Calculated properties

an O vacancy near the interface of amorphous Al2O3 on amorphous InGa3Zn2O8 (0.3 Å into the amorphous InGa3Zn2O8 from interface 1, at a site bonded to 1 Al + 1 Ga + 1 Zn) was studied in TASK (remark: one site in one model; the glass itself may hold the carrier; includes a wider rearrangement of the stack; not converged with the cell's size; a lower structure may be missing; the same calculation in HSE06 missed its lab check), where its +2/0 CTL referenced to the VBM of amorphous InGa$_{3}$Zn$_{2}$O$_{8}$ equals 1.86 eV.
Within TASK, H interstitial near the amorphous HfO$_{2}$/amorphous InGa$_{3}$Zn$_{2}$O$_{8}$ interface (depth of 4.9 Å in amorphous InGa$_{3}$Zn$_{2}$O$_{8}$ from interface 1, 1 O neighbor(s) in charge state +1, 1 Ga and 1 Zn neighbor(s) in charge state -1) (remark: one site in one model; one charge is only metastable; the glass itself may hold the carrier; its depth differs with its charge; the same calculation in HSE06 missed its lab check) is found to have a +1/-1 CTL referenced to the VBM of amorphous InGa$_{3}$Zn$_{2}$O$_{8}$ of 2.90 eV.